Relaxed structures from a DFT study of hexafluoroacetylacetone (enol) adsorbed on fluorinated anatase TiO2(101), with 5.2 terminal F and 5.2 bridging F per nm²

They can include metastable forms and reference structures, such as a clean host or a free molecule. Learned potentials proposed many of the starting structures, and made any amorphous part.

A slab (C5F30H2O86Ti48), relaxed in r2SCAN+rVV10 with the first 42 atoms held:
171
Lattice="11.3252 0 0 0 10.2475 0 0 0 36" pbc="T T F"
F 3.767 3.546 5.002
F 7.538 3.544 5.002
F 11.314 3.545 5
F 1.879 8.669 5.002
F 5.65 8.667 5.001
F 9.429 8.669 5.001
F 3.764 1.224 6.089
F 7.542 1.224 6.09
F 11.317 1.224 6.089
F 1.877 6.347 6.089
F 5.652 6.347 6.089
F 9.429 6.348 6.089
Ti 3.766 3.128 6.697
Ti 7.542 3.128 6.697
Ti 11.317 3.127 6.695
Ti 1.878 8.25 6.697
Ti 5.652 8.25 6.696
Ti 9.428 8.251 6.696
O 1.878 3.411 6.979
O 5.653 3.412 6.982
O 9.428 3.411 6.98
O 3.765 8.535 6.982
O 7.541 8.535 6.98
O 11.316 8.536 6.98
O 3.765 4.921 7.495
O 7.541 4.921 7.494
O 11.316 4.92 7.494
O 1.878 10.044 7.495
O 5.653 10.044 7.493
O 9.428 10.045 7.494
Ti 3.766 0.142 7.724
Ti 7.541 0.141 7.724
Ti 11.317 0.142 7.724
Ti 1.879 5.265 7.725
Ti 5.654 5.265 7.725
Ti 9.43 5.266 7.725
O 3.767 1.957 8.402
O 7.542 1.957 8.403
O 11.316 1.958 8.403
O 1.879 7.081 8.402
O 5.655 7.081 8.403
O 9.43 7.081 8.403
O 1.877 4.925 9.568
O 5.653 4.925 9.567
O 9.429 4.925 9.568
O 3.766 10.049 9.567
O 7.54 10.048 9.567
O 11.316 10.049 9.568
Ti 3.765 1.677 10.265
Ti 7.542 1.677 10.264
Ti 11.316 1.675 10.264
Ti 1.878 6.799 10.265
Ti 5.654 6.8 10.265
Ti 9.429 6.799 10.265
O 1.878 2.019 10.468
O 5.653 2.019 10.468
O 9.429 2.019 10.469
O 3.765 7.143 10.467
O 7.541 7.143 10.468
O 11.316 7.143 10.469
O 3.765 3.509 11.024
O 7.541 3.509 11.025
O 11.316 3.509 11.027
O 1.878 8.632 11.024
O 5.653 8.633 11.024
O 9.429 8.632 11.025
Ti 1.878 3.855 11.223
Ti 5.654 3.854 11.22
Ti 9.429 3.855 11.224
Ti 3.765 8.979 11.219
Ti 7.541 8.979 11.219
Ti 11.316 8.979 11.223
O 3.764 0.589 11.905
O 7.543 0.588 11.906
O 11.316 0.588 11.908
O 1.877 5.712 11.908
O 5.654 5.713 11.906
O 9.429 5.712 11.908
O 1.878 3.555 13.096
O 5.653 3.555 13.092
O 9.429 3.556 13.097
O 3.766 8.678 13.092
O 7.54 8.678 13.093
O 11.316 8.679 13.096
Ti 3.764 0.288 13.773
Ti 7.543 0.287 13.774
Ti 11.315 0.285 13.775
Ti 1.876 5.409 13.776
Ti 5.653 5.411 13.773
Ti 9.429 5.408 13.777
O 1.877 0.635 13.977
O 5.653 0.632 13.973
O 9.429 0.634 13.978
O 3.765 5.758 13.976
O 7.541 5.758 13.977
O 11.315 5.756 13.98
O 3.764 2.121 14.537
O 7.542 2.121 14.535
O 11.315 2.122 14.54
O 1.876 7.245 14.537
O 5.653 7.245 14.54
O 9.429 7.245 14.536
Ti 5.653 2.456 14.742
Ti 3.764 7.584 14.742
Ti 7.542 7.584 14.742
Ti 1.876 2.459 14.752
Ti 9.429 2.458 14.755
Ti 11.315 7.582 14.754
O 1.876 4.347 15.433
O 5.652 4.342 15.424
O 9.428 4.347 15.436
O 3.761 9.47 15.425
O 7.545 9.47 15.427
O 11.315 9.469 15.433
O 1.874 2.191 16.611
O 5.657 2.185 16.601
O 9.428 2.189 16.613
O 3.756 7.316 16.605
O 7.55 7.315 16.607
O 11.313 7.312 16.614
Ti 1.875 4.029 17.265
Ti 5.651 4.033 17.254
Ti 9.429 4.025 17.267
Ti 3.76 9.164 17.258
Ti 7.547 9.161 17.26
Ti 11.314 9.157 17.265
O 3.762 4.362 17.511
O 7.541 4.359 17.515
O 11.314 4.367 17.519
O 1.875 9.49 17.515
O 5.654 9.494 17.495
O 9.429 9.491 17.516
O 3.762 0.757 18.021
O 7.543 0.754 18.037
O 11.315 0.754 18.045
O 1.88 5.876 18.045
O 5.652 5.883 17.982
O 9.424 5.873 18.054
Ti 1.877 1.034 18.342
Ti 5.655 1.029 18.31
Ti 3.767 6.164 18.303
Ti 7.537 6.161 18.304
Ti 11.314 6.156 18.342
Ti 9.429 1.033 18.354
F 1.875 2.934 18.912
F 5.638 2.934 18.897
F 9.436 2.929 18.916
F 3.77 8.069 18.899
F 7.535 8.064 18.901
F 11.314 8.061 18.913
F 1.889 0.598 20.029
F 5.635 0.572 20
F 9.432 0.581 20.035
F 0.001 5.736 20.033
F 7.455 5.749 20.007
F 3.837 5.759 20.006
H 5.428 2.333 21.361
O 6.994 2.702 21.45
O 4.472 2.599 21.554
F 2.274 4.108 21.628
F 9.216 4.221 21.601
C 6.929 3.772 22.066
C 4.544 3.753 22.162
C 5.709 4.405 22.446
C 8.263 4.403 22.513
C 3.182 4.271 22.593
F 8.149 5.715 22.757
H 5.7 5.358 22.95
F 3.232 5.565 22.921
F 2.764 3.585 23.669
F 8.656 3.807 23.652

A slab (C5F30H2O86Ti48), relaxed in r2SCAN+rVV10 with the first 42 atoms held:
171
Lattice="11.3252 0 0 0 10.2475 0 0 0 36" pbc="T T F"
F 3.767 3.546 5.002
F 7.538 3.544 5.002
F 11.314 3.545 5
F 1.879 8.669 5.002
F 5.65 8.667 5.001
F 9.429 8.669 5.001
F 3.764 1.224 6.089
F 7.542 1.224 6.09
F 11.317 1.224 6.089
F 1.877 6.347 6.089
F 5.652 6.347 6.089
F 9.429 6.348 6.089
Ti 3.766 3.128 6.697
Ti 7.542 3.128 6.697
Ti 11.317 3.127 6.695
Ti 1.878 8.25 6.697
Ti 5.652 8.25 6.696
Ti 9.428 8.251 6.696
O 1.878 3.411 6.979
O 5.653 3.412 6.982
O 9.428 3.411 6.98
O 3.765 8.535 6.982
O 7.541 8.535 6.98
O 11.316 8.536 6.98
O 3.765 4.921 7.495
O 7.541 4.921 7.494
O 11.316 4.92 7.494
O 1.878 10.044 7.495
O 5.653 10.044 7.493
O 9.428 10.045 7.494
Ti 3.766 0.142 7.724
Ti 7.541 0.141 7.724
Ti 11.317 0.142 7.724
Ti 1.879 5.265 7.725
Ti 5.654 5.265 7.725
Ti 9.43 5.266 7.725
O 3.767 1.957 8.402
O 7.542 1.957 8.403
O 11.316 1.958 8.403
O 1.879 7.081 8.402
O 5.655 7.081 8.403
O 9.43 7.081 8.403
O 1.878 4.925 9.567
O 5.653 4.925 9.568
O 9.429 4.925 9.567
O 3.767 10.049 9.568
O 7.54 10.048 9.568
O 11.316 10.049 9.567
Ti 3.767 1.675 10.265
Ti 7.541 1.675 10.264
Ti 11.316 1.677 10.264
Ti 1.88 6.801 10.265
Ti 5.654 6.799 10.265
Ti 9.428 6.801 10.265
O 1.879 2.019 10.467
O 5.654 2.019 10.469
O 9.429 2.019 10.469
O 3.767 7.143 10.468
O 7.541 7.143 10.468
O 11.317 7.143 10.468
O 3.766 3.509 11.025
O 7.541 3.509 11.024
O 11.316 3.509 11.024
O 1.879 8.633 11.024
O 5.654 8.632 11.027
O 9.428 8.633 11.024
Ti 1.879 3.855 11.219
Ti 5.654 3.855 11.224
Ti 9.428 3.854 11.219
Ti 3.767 8.979 11.224
Ti 7.541 8.979 11.223
Ti 11.316 8.978 11.219
O 3.767 0.589 11.908
O 7.54 0.588 11.908
O 11.317 0.589 11.906
O 1.881 5.712 11.906
O 5.654 5.712 11.908
O 9.428 5.712 11.906
O 1.878 3.554 13.093
O 5.654 3.555 13.096
O 9.429 3.554 13.093
O 3.767 8.68 13.097
O 7.541 8.679 13.096
O 11.317 8.679 13.091
Ti 3.768 0.284 13.776
Ti 7.54 0.285 13.776
Ti 11.316 0.287 13.773
Ti 1.881 5.411 13.774
Ti 5.654 5.409 13.775
Ti 9.427 5.412 13.774
O 1.879 0.634 13.977
O 5.654 0.633 13.98
O 9.429 0.635 13.976
O 3.768 5.758 13.978
O 7.54 5.759 13.977
O 11.317 5.756 13.973
O 3.767 2.122 14.536
O 7.54 2.122 14.537
O 11.317 2.121 14.54
O 1.88 7.245 14.535
O 5.654 7.246 14.54
O 9.428 7.245 14.537
Ti 1.88 2.461 14.742
Ti 9.428 2.461 14.742
Ti 11.317 7.58 14.742
Ti 5.654 2.458 14.754
Ti 3.768 7.583 14.755
Ti 7.54 7.583 14.752
O 1.884 4.347 15.427
O 5.654 4.346 15.433
O 9.425 4.347 15.426
O 3.767 9.471 15.436
O 7.54 9.471 15.433
O 11.316 9.466 15.424
O 1.889 2.191 16.607
O 5.652 2.189 16.614
O 9.421 2.192 16.605
O 3.767 7.313 16.613
O 7.538 7.315 16.612
O 11.321 7.309 16.601
Ti 1.886 4.038 17.26
Ti 5.653 4.034 17.265
Ti 9.424 4.041 17.259
Ti 3.768 9.149 17.267
Ti 7.54 9.153 17.265
Ti 11.316 9.157 17.254
O 3.768 4.367 17.516
O 7.539 4.367 17.515
O 11.318 4.37 17.495
O 1.88 9.483 17.515
O 5.654 9.491 17.519
O 9.427 9.486 17.511
O 7.545 0.753 18.044
O 11.316 0.759 17.982
O 1.882 5.878 18.036
O 5.654 5.878 18.044
O 9.426 5.881 18.021
O 3.763 0.75 18.053
Ti 1.876 1.038 18.304
Ti 5.654 1.032 18.341
Ti 9.431 1.04 18.303
Ti 7.54 6.158 18.342
Ti 11.318 6.153 18.31
Ti 3.767 6.157 18.354
F 1.874 2.941 18.901
F 5.653 2.938 18.912
F 9.434 2.945 18.899
F 3.775 8.053 18.915
F 7.54 8.058 18.913
F 11.303 8.058 18.897
F 1.797 0.626 20.006
F 5.667 0.613 20.032
F 9.502 0.634 20.007
F 3.771 5.704 20.034
F 7.553 5.722 20.029
F 11.3 5.697 20
H 11.117 7.463 21.362
O 1.358 7.827 21.44
O 10.162 7.73 21.562
F 3.584 9.341 21.58
F 7.965 9.235 21.653
C 1.299 8.897 22.058
C 10.24 8.884 22.169
C 0.083 9.533 22.446
C 2.637 9.524 22.499
C 8.882 9.405 22.609
F 2.529 0.588 22.747
H 0.079 0.239 22.95
F 8.935 0.453 22.927
F 3.036 8.923 23.634
F 8.474 8.726 23.693

A slab (C5F30H2O86Ti48), relaxed in r2SCAN+rVV10 with the first 42 atoms held:
171
Lattice="11.3252 0 0 0 10.2475 0 0 0 36" pbc="T T F"
F 3.767 3.546 5.002
F 7.538 3.544 5.002
F 11.314 3.545 5
F 1.879 8.669 5.002
F 5.65 8.667 5.001
F 9.429 8.669 5.001
F 3.764 1.224 6.089
F 7.542 1.224 6.09
F 11.317 1.224 6.089
F 1.877 6.347 6.089
F 5.652 6.347 6.089
F 9.429 6.348 6.089
Ti 3.766 3.128 6.697
Ti 7.542 3.128 6.697
Ti 11.317 3.127 6.695
Ti 1.878 8.25 6.697
Ti 5.652 8.25 6.696
Ti 9.428 8.251 6.696
O 1.878 3.411 6.979
O 5.653 3.412 6.982
O 9.428 3.411 6.98
O 3.765 8.535 6.982
O 7.541 8.535 6.98
O 11.316 8.536 6.98
O 3.765 4.921 7.495
O 7.541 4.921 7.494
O 11.316 4.92 7.494
O 1.878 10.044 7.495
O 5.653 10.044 7.493
O 9.428 10.045 7.494
Ti 3.766 0.142 7.724
Ti 7.541 0.141 7.724
Ti 11.317 0.142 7.724
Ti 1.879 5.265 7.725
Ti 5.654 5.265 7.725
Ti 9.43 5.266 7.725
O 3.767 1.957 8.402
O 7.542 1.957 8.403
O 11.316 1.958 8.403
O 1.879 7.081 8.402
O 5.655 7.081 8.403
O 9.43 7.081 8.403
O 1.878 4.925 9.568
O 5.654 4.924 9.568
O 9.429 4.924 9.568
O 3.766 10.049 9.567
O 7.541 10.049 9.566
O 11.317 10.049 9.567
Ti 3.766 1.676 10.265
Ti 7.542 1.677 10.264
Ti 11.317 1.676 10.264
Ti 1.879 6.798 10.265
Ti 5.653 6.799 10.265
Ti 9.43 6.8 10.266
O 1.879 2.02 10.468
O 5.654 2.02 10.468
O 9.43 2.02 10.468
O 3.766 7.142 10.468
O 7.542 7.141 10.468
O 11.317 7.142 10.469
O 3.766 3.509 11.027
O 7.542 3.509 11.026
O 11.317 3.509 11.027
O 1.879 8.632 11.025
O 5.653 8.632 11.022
O 9.43 8.633 11.021
Ti 1.879 3.854 11.226
Ti 5.654 3.856 11.221
Ti 9.43 3.855 11.221
Ti 3.766 8.979 11.221
Ti 7.542 8.977 11.217
Ti 11.317 8.979 11.221
O 3.766 0.588 11.906
O 7.542 0.589 11.904
O 11.318 0.588 11.906
O 1.879 5.712 11.909
O 5.651 5.712 11.908
O 9.432 5.712 11.907
O 1.88 3.554 13.098
O 5.654 3.555 13.096
O 9.431 3.555 13.095
O 3.768 8.679 13.095
O 7.542 8.677 13.087
O 11.316 8.679 13.094
Ti 3.766 0.286 13.774
Ti 7.542 0.289 13.771
Ti 11.319 0.286 13.774
Ti 1.879 5.405 13.777
Ti 5.653 5.409 13.777
Ti 9.431 5.41 13.776
O 1.88 0.634 13.976
O 5.654 0.636 13.974
O 9.431 0.635 13.974
O 3.766 5.755 13.982
O 7.542 5.757 13.972
O 11.318 5.755 13.981
O 3.766 2.122 14.538
O 7.542 2.12 14.542
O 11.319 2.122 14.537
O 1.879 7.245 14.534
O 5.653 7.245 14.536
O 9.431 7.245 14.536
Ti 5.653 2.46 14.746
Ti 9.432 2.46 14.745
Ti 3.765 7.583 14.75
Ti 7.542 7.583 14.736
Ti 11.319 7.582 14.749
Ti 1.88 2.456 14.759
O 1.878 4.343 15.438
O 5.658 4.347 15.433
O 9.424 4.347 15.432
O 0 9.47 15.43
O 3.761 9.471 15.431
O 7.542 9.466 15.413
O 1.881 2.183 16.618
O 5.642 2.19 16.606
O 9.445 2.191 16.605
O 3.761 7.314 16.611
O 7.541 7.313 16.6
O 11.324 7.314 16.61
Ti 7.543 9.172 17.248
Ti 1.879 4.024 17.27
Ti 5.652 4.035 17.267
Ti 9.43 4.034 17.265
Ti 3.763 9.15 17.261
Ti 11.323 9.151 17.26
O 3.766 4.358 17.524
O 7.541 4.368 17.522
O 11.316 4.355 17.526
O 1.881 9.492 17.52
O 5.649 9.491 17.493
O 9.436 9.489 17.491
O 7.544 0.763 17.967
O 1.878 5.873 18.038
O 5.651 5.88 18.027
O 9.433 5.88 18.017
O 3.769 0.749 18.063
O 11.317 0.75 18.055
Ti 5.654 1.032 18.305
Ti 9.431 1.029 18.305
Ti 3.764 6.152 18.341
Ti 7.541 6.177 18.293
Ti 11.317 6.152 18.337
Ti 1.88 1.03 18.359
F 1.879 2.928 18.922
F 5.665 2.927 18.904
F 9.406 2.925 18.906
F 3.772 8.058 18.911
F 7.541 8.092 18.885
F 11.314 8.058 18.909
F 1.875 0.584 20.043
F 5.767 0.593 19.997
F 9.341 0.576 19.994
F 3.763 5.732 20.029
F 11.307 5.731 20.027
F 7.558 5.83 20.008
F 10.959 2.397 21.391
F 4.127 2.253 21.539
H 7.833 4.282 21.546
O 6.292 3.907 21.661
O 8.799 4.004 21.682
C 6.372 2.762 22.121
C 8.755 2.782 22.137
C 7.602 2.085 22.37
C 10.138 2.23 22.439
C 5.038 2.087 22.503
F 5.173 0.778 22.741
F 10.098 0.934 22.745
H 7.631 1.074 22.742
F 10.668 2.891 23.477
F 4.567 2.662 23.619

A slab (C5F30H2O86Ti48), relaxed in r2SCAN+rVV10 with the first 42 atoms held:
171
Lattice="11.3252 0 0 0 10.2475 0 0 0 36" pbc="T T F"
F 3.767 3.546 5.002
F 7.538 3.544 5.002
F 11.314 3.545 5
F 1.879 8.669 5.002
F 5.65 8.667 5.001
F 9.429 8.669 5.001
F 3.764 1.224 6.089
F 7.542 1.224 6.09
F 11.317 1.224 6.089
F 1.877 6.347 6.089
F 5.652 6.347 6.089
F 9.429 6.348 6.089
Ti 3.766 3.128 6.697
Ti 7.542 3.128 6.697
Ti 11.317 3.127 6.695
Ti 1.878 8.25 6.697
Ti 5.652 8.25 6.696
Ti 9.428 8.251 6.696
O 1.878 3.411 6.979
O 5.653 3.412 6.982
O 9.428 3.411 6.98
O 3.765 8.535 6.982
O 7.541 8.535 6.98
O 11.316 8.536 6.98
O 3.765 4.921 7.495
O 7.541 4.921 7.494
O 11.316 4.92 7.494
O 1.878 10.044 7.495
O 5.653 10.044 7.493
O 9.428 10.045 7.494
Ti 3.766 0.142 7.724
Ti 7.541 0.141 7.724
Ti 11.317 0.142 7.724
Ti 1.879 5.265 7.725
Ti 5.654 5.265 7.725
Ti 9.43 5.266 7.725
O 3.767 1.957 8.402
O 7.542 1.957 8.403
O 11.316 1.958 8.403
O 1.879 7.081 8.402
O 5.655 7.081 8.403
O 9.43 7.081 8.403
O 1.877 4.925 9.567
O 5.653 4.925 9.566
O 9.429 4.925 9.568
O 3.766 10.048 9.567
O 7.541 10.048 9.568
O 11.316 10.049 9.568
Ti 3.765 1.676 10.265
Ti 7.542 1.676 10.265
Ti 11.316 1.674 10.264
Ti 1.878 6.8 10.265
Ti 5.654 6.802 10.265
Ti 9.429 6.8 10.265
O 1.878 2.018 10.468
O 5.653 2.018 10.468
O 9.429 2.018 10.469
O 3.766 7.144 10.467
O 7.542 7.144 10.468
O 11.316 7.144 10.468
O 3.765 3.509 11.021
O 7.541 3.509 11.021
O 11.316 3.508 11.025
O 1.878 8.633 11.026
O 5.654 8.633 11.027
O 9.429 8.633 11.027
Ti 1.877 3.855 11.221
Ti 5.653 3.853 11.217
Ti 9.429 3.854 11.222
Ti 3.765 8.979 11.221
Ti 7.542 8.98 11.221
Ti 11.316 8.979 11.225
O 3.763 0.589 11.907
O 7.543 0.589 11.908
O 11.315 0.588 11.909
O 1.878 5.713 11.906
O 5.654 5.713 11.904
O 9.43 5.712 11.906
O 1.879 3.555 13.094
O 5.653 3.553 13.087
O 9.426 3.555 13.095
O 3.765 8.679 13.095
O 7.542 8.679 13.096
O 11.316 8.678 13.098
Ti 3.763 0.286 13.776
Ti 7.541 0.286 13.777
Ti 11.315 0.282 13.777
Ti 1.877 5.411 13.774
Ti 5.653 5.414 13.771
Ti 9.43 5.409 13.774
O 1.876 0.631 13.981
O 5.652 0.634 13.972
O 9.428 0.631 13.982
O 3.765 5.76 13.974
O 7.542 5.76 13.975
O 11.316 5.758 13.976
O 3.763 2.121 14.536
O 7.541 2.122 14.536
O 11.315 2.122 14.534
O 1.877 7.245 14.539
O 5.653 7.244 14.542
O 9.43 7.246 14.537
Ti 1.875 2.459 14.748
Ti 5.652 2.459 14.736
Ti 3.764 7.584 14.746
Ti 7.543 7.585 14.746
Ti 9.429 2.459 14.75
Ti 11.315 7.581 14.759
O 1.872 4.348 15.43
O 5.653 4.343 15.414
O 9.436 4.347 15.431
O 3.768 9.471 15.432
O 7.535 9.472 15.434
O 11.313 9.467 15.439
O 1.869 2.192 16.609
O 5.653 2.19 16.6
O 9.432 2.19 16.611
O 3.753 7.315 16.606
O 7.557 7.314 16.606
O 11.313 7.308 16.617
Ti 5.653 4.049 17.249
Ti 1.874 4.029 17.26
Ti 9.434 4.026 17.261
Ti 11.313 9.148 17.269
Ti 3.762 9.159 17.265
Ti 7.54 9.159 17.267
O 3.761 4.366 17.494
O 7.547 4.368 17.491
O 11.316 4.368 17.518
O 1.875 9.479 17.523
O 5.651 9.494 17.52
O 9.426 9.48 17.528
O 11.314 0.75 18.037
O 3.759 0.759 18.011
O 7.541 0.755 18.034
O 5.653 5.887 17.968
O 1.88 5.875 18.053
O 9.428 5.872 18.064
Ti 1.875 1.03 18.333
Ti 9.428 1.028 18.345
Ti 5.65 1.054 18.293
Ti 3.765 6.156 18.306
Ti 7.542 6.155 18.304
Ti 11.316 6.154 18.359
F 1.881 2.935 18.909
F 9.423 2.935 18.912
F 5.658 2.969 18.885
F 7.513 8.049 18.902
F 3.781 8.053 18.909
F 11.317 8.051 18.922
F 1.89 0.608 20.024
F 9.438 0.61 20.033
F 5.612 0.708 20.007
F 0.008 5.703 20.041
F 3.86 5.708 19.997
F 7.441 5.712 19.997
F 9.238 7.523 21.233
O 7.046 9.144 21.613
H 5.48 9.432 21.589
F 2.434 7.429 21.656
O 4.543 9.096 21.779
C 7.058 7.986 22.048
C 4.683 7.875 22.213
C 8.45 7.377 22.309
C 5.885 7.239 22.36
F 8.398 6.077 22.619
C 3.357 7.247 22.609
H 5.935 6.222 22.715
F 3.479 5.939 22.841
F 9.028 8.024 23.329
F 2.905 7.83 23.729

A slab (C5F30H2O86Ti48), relaxed in r2SCAN+rVV10 with the first 42 atoms held:
171
Lattice="11.3252 0 0 0 10.2475 0 0 0 36" pbc="T T F"
F 3.767 3.546 5.002
F 7.538 3.544 5.002
F 11.314 3.545 5
F 1.879 8.669 5.002
F 5.65 8.667 5.001
F 9.429 8.669 5.001
F 3.764 1.224 6.089
F 7.542 1.224 6.09
F 11.317 1.224 6.089
F 1.877 6.347 6.089
F 5.652 6.347 6.089
F 9.429 6.348 6.089
Ti 3.766 3.128 6.697
Ti 7.542 3.128 6.697
Ti 11.317 3.127 6.695
Ti 1.878 8.25 6.697
Ti 5.652 8.25 6.696
Ti 9.428 8.251 6.696
O 1.878 3.411 6.979
O 5.653 3.412 6.982
O 9.428 3.411 6.98
O 3.765 8.535 6.982
O 7.541 8.535 6.98
O 11.316 8.536 6.98
O 3.765 4.921 7.495
O 7.541 4.921 7.494
O 11.316 4.92 7.494
O 1.878 10.044 7.495
O 5.653 10.044 7.493
O 9.428 10.045 7.494
Ti 3.766 0.142 7.724
Ti 7.541 0.141 7.724
Ti 11.317 0.142 7.724
Ti 1.879 5.265 7.725
Ti 5.654 5.265 7.725
Ti 9.43 5.266 7.725
O 3.767 1.957 8.402
O 7.542 1.957 8.403
O 11.316 1.958 8.403
O 1.879 7.081 8.402
O 5.655 7.081 8.403
O 9.43 7.081 8.403
O 1.878 4.925 9.568
O 5.653 4.925 9.567
O 9.429 4.925 9.568
O 3.766 10.049 9.568
O 7.541 10.048 9.567
O 11.316 10.048 9.567
Ti 3.766 1.677 10.265
Ti 7.542 1.677 10.264
Ti 11.316 1.676 10.265
Ti 1.879 6.799 10.265
Ti 5.654 6.8 10.265
Ti 9.429 6.799 10.265
O 1.879 2.019 10.469
O 5.654 2.019 10.468
O 9.429 2.019 10.47
O 3.766 7.143 10.468
O 7.542 7.143 10.468
O 11.317 7.143 10.467
O 3.766 3.509 11.024
O 7.541 3.509 11.023
O 11.317 3.508 11.027
O 1.879 8.632 11.025
O 5.654 8.632 11.025
O 9.429 8.633 11.024
Ti 1.878 3.855 11.225
Ti 5.654 3.854 11.22
Ti 9.429 3.854 11.225
Ti 3.766 8.979 11.218
Ti 7.542 8.979 11.221
Ti 11.317 8.978 11.22
O 3.765 0.588 11.907
O 7.541 0.589 11.905
O 11.318 0.586 11.905
O 1.878 5.713 11.908
O 5.654 5.712 11.906
O 9.431 5.714 11.908
O 1.882 3.558 13.097
O 5.653 3.554 13.093
O 9.426 3.558 13.094
O 3.766 8.677 13.095
O 7.542 8.679 13.093
O 11.317 8.676 13.095
Ti 3.766 0.289 13.776
Ti 7.542 0.288 13.773
Ti 11.317 0.286 13.773
Ti 1.879 5.407 13.776
Ti 5.655 5.411 13.774
Ti 9.43 5.408 13.774
O 1.88 0.631 13.979
O 5.653 0.637 13.973
O 9.429 0.63 13.976
O 3.766 5.759 13.977
O 7.543 5.759 13.976
O 11.317 5.759 13.979
O 3.765 2.12 14.544
O 7.543 2.121 14.54
O 11.317 2.123 14.521
O 1.88 7.246 14.539
O 5.653 7.244 14.54
O 9.431 7.246 14.541
Ti 5.654 2.459 14.745
Ti 3.766 7.586 14.739
Ti 7.543 7.585 14.747
Ti 11.317 7.586 14.747
Ti 1.875 2.455 14.756
Ti 9.432 2.453 14.755
O 1.875 4.347 15.438
O 5.656 4.347 15.424
O 9.434 4.344 15.432
O 3.771 9.467 15.429
O 7.536 9.473 15.425
O 11.319 9.472 15.43
O 1.851 2.184 16.608
O 5.655 2.195 16.608
O 9.454 2.182 16.604
O -0.001 7.317 16.616
O 3.759 7.311 16.612
O 7.544 7.321 16.605
Ti 1.875 4.016 17.264
Ti 5.661 4.035 17.256
Ti 9.429 4.015 17.258
Ti 3.762 9.181 17.266
Ti 7.547 9.171 17.259
Ti 11.316 9.164 17.264
O 11.319 4.345 17.544
O 3.768 4.386 17.49
O 7.542 4.365 17.5
O 1.875 9.504 17.507
O 5.655 9.494 17.515
O 9.433 9.505 17.497
O 3.767 0.759 18.024
O 7.542 0.764 18.021
O 5.66 5.886 18.014
O 9.431 5.875 18.007
O 11.316 0.752 18.095
O 1.877 5.868 18.065
Ti 5.661 1.039 18.325
Ti 3.772 6.177 18.269
Ti 7.551 6.164 18.311
Ti 11.312 6.162 18.318
Ti 1.874 1.029 18.381
Ti 9.433 1.026 18.385
F 1.98 2.915 18.901
F 5.64 2.949 18.905
F 9.351 2.915 18.907
F 3.757 8.074 18.899
F 7.556 8.068 18.9
F 11.317 8.072 18.904
F 1.951 0.53 20.044
F 9.336 0.462 20.024
F 5.656 0.625 20.02
F 7.552 5.74 20.006
F 3.827 5.767 20.011
F 11.249 5.793 20.027
O 11.24 2.545 20.931
H 2.805 4.845 21.115
O 2.053 4.257 21.315
F 8.509 2.753 21.608
C 10.839 3.072 21.951
F 1.881 6.967 22.13
C 1.314 4.704 22.309
C 9.482 2.561 22.514
C 0.143 4.145 22.686
F 9.559 1.252 22.773
C 1.86 5.939 23.001
F 3.129 5.729 23.393
H 10.959 4.564 23.538
F 9.109 3.182 23.645
F 1.146 6.303 24.062
